According to r2SCAN+rVV10, Cs2S4O13 in P-1 has an E_f of -1.60 eV atom⁻¹.